{"compound": "β-Si3N4(0001) with 6.0 NH2 and 6.0 NH per nm²", "system": "surface N atom (bonded to H and Si, and to Si of the adsorbate; donating an H bond to N; level with the adsorbate-free surface's top heavy atom) beside the adsorbed product of the step N-SiH2(NEt2)* + H → N-SiH2(NEtCHMe)* + H2 (earlier: SiH2(NEt2)2 binds at N-H and loses NEt2 as HNEt2), coverage 0.67 per nm²", "method": "HSE06 ΔSCF on r2SCAN+rVV10 geometries", "remark": "its lab check passed, but had no case like this; the product may have lower forms", "core-level N 1s binding energy (from the vacuum level of the adsorbate-free surface, calibrated to one measured line) [eV]": 401.46, "core-level N 1s binding-energy shift (relative to the substrate's own line) [eV]": 1.02}